A substitutional nitrogen impurity at the phosphorus site paired with an indium monovacancy in InP (charge -2, spin 1/2, about Cs symmetry, nucleus: P with 3 In at 2.55 to 2.56 Å, with the most spin) was studied in r2SCAN on HSE06 geometries (remark: the isotropic part lacks core polarization), where its isotropic hfcc a(³¹P) equals 381 MHz and its anisotropic part of the ³¹P hyperfine tensor, (A∥ − a_iso)/2 equals 226 MHz.
Within DD-PBE0 on HSE06 geometries, a substitutional chromium impurity at the gallium site in GaP (charge -2, spin 5/2, about Td symmetry, nucleus: P with 4 Ga at 2.35 to 2.37 Å, 5.97 Å from the atom with the most spin, mean of 12 alike) (remark: the isotropic part lacks core polarization) is found to have an isotropic hfcc a(³¹P) of 12.3 MHz and an anisotropic part of the ³¹P hyperfine tensor, (A∥ − a_iso)/2 of 0.76 MHz.
A substitutional phosphorus impurity at the carbon site paired with an oxygen interstitial in 4H-SiC (4H polytype, charge 0, spin 1/2, on the quasi-cubic site of C, about C1 symmetry, nucleus: P with 1 O at 1.56 Å and 3 Si at 2.11 to 2.14 Å, part of the defect, 2.91 Å from the atom with the most spin) was studied in PBEsol on HSE06 geometries (remark: this charge is never the stable one; probably depends on the cell's size; sensitive to the k-mesh; the isotropic part lacks core polarization; in a test radical the isotropic part was over 25% off the all-electron value), where its isotropic hfcc a(³¹P) equals 141 MHz and its anisotropic part of the ³¹P hyperfine tensor, (A∥ − a_iso)/2 equals 16.9 MHz.
A substitutional phosphorus impurity at the silicon site paired with a hafnium monovacancy in HfSiO4 in I4_1/amd, No. 141 (charge 0, spin 1/2, about C1 symmetry, nucleus: P with 4 O at 1.50 to 1.56 Å, part of the defect, 4.4 Å from the atom with the most spin) was studied in HSE06 (remark: this charge is never the stable one; the isotropic part lacks core polarization), where its isotropic hfcc a(³¹P) equals -0.30 MHz and its anisotropic part of the ³¹P hyperfine tensor, (A∥ − a_iso)/2 equals 0.34 MHz.